First-principles data

We ran r2SCAN meta-GGA on NiRhAs(111) surface [P4/nmm] (spin-restricted) and found that its work function φ is 4.92 eV.